Simulation summary

Calculations on a surface Ni atom (bonded to 4 Si, and to Cl and W of the adsorbate; 0.4 Å above the adsorbate-free surface's top heavy atom) beside reacted WCl6 (split into Cl4W (on Ni and Si) and 2 × Cl (on Si)) on clean NiSi(010) (Pnma setting, b the shortest axis) (surface concentration Γ = 0.89 nm⁻²) with PBEsol ΔSCF on r2SCAN+rVV10 geometries (remark: its lab check passed, but had no case like this; the thin slab distorts; the surface is metastable, as it has a lower form; other products may be lower) yield a core-level Ni 2p3/2 binding-energy shift (relative to the substrate's own line) of -0.67 eV.